Calculated properties

* Cs2NaBiBr6 (P21/c, No. 14): r²SCAN shifted to the HSE06 gap + spin-orbit coupling n$_∞$ 1.96, ε$_∞$ 3.82, refractive index at a wavelength of 589 nm 2.07, long-wavelength Δn 0.005, birefringence Δn at 589 nm 0.006, ν$_d$ 9.8